Computed values

DFT (LDA) run on BN (Fmm2), atomically thin sheet, number of layers: 1 finished: ionization potential = 6.12 eV
DFT (r2SCAN) run on ordered InTe0.25Se0.5S0.25 (Cm), atomically thin sheet, 2-layer-thick film (remark: doubtful) finished: ionization potential = 5.58 eV
DFT-PBE run on 1T-RhTe2 (P-3m1), (10-10) surface, 10.2 Å film finished: E_vac − E_F = 4.65 eV
PBEsol+D3(BJ) run on 1T-SnSe2 (P-3m1), atomically thin sheet, number of layers: 1 finished: calculated smallest direct gap = 1.070 eV [expt.: bulk SnSe2 (CdI2 type, P-3m1): smallest direct gap 1.97 eV (single crystal, 77 K, allowed direct transitions, optical absorption edge)]
DFT-PBE run on Na2Au2TeSe (Amm2), (010) surface, 7.0 Å film finished: surface energy γ = 0.15 J m⁻²
revPBE run on Cs2MnH3F3 (Fmm2) (remark: doubtful: it includes the strain energy of another functional's geometry) finished: energy relative to the composition-weighted average of Cs2MnF6 and Cs2MnH6 in their Fm-3m forms = -19.38 meV atom⁻¹
DFT-PBE run on BaPbTiSnO6 (Imm2) finished: calculated energy band gap = 2.48 eV
rev-vdW-DF2 run on ordered W0.5Mo0.5Se1.5Te0.5 (Pmn21) (remark: doubtful) finished: effective mass of electrons = 0.46 m0
DFT (LDA) run on silver selenide AgSe (C2/c) finished: unit cell dimension a = 6.435 Å, lattice parameter b = 4.057 Å, cell parameter along the c axis = 6.431 Å, density = 7.797 g/cc, average nearest-neighbor distance = 2.530 Å, lattice angle β of the conventional cell = 108.5 degrees
DFT-PBEsol run on Pd-Au-Ag compound Pd2AuAg (P2/m), platinum-for-palladium substitution (next to 2 Ag, 4 Au and 6 Pd), 1 of 16 replaced finished: electronic density of states near the Fermi level (within about 0.4 eV) = 0.566 states/eV per atom
DFT-PBEsol run on MnPS3, sheet (remark: not the ground state) finished: max. atomic spin moment m_s = 3.905 μB
DFT-PBEsol run on Zn6AsP2Br3 (P2) finished: E_form = -0.37 eV atom⁻¹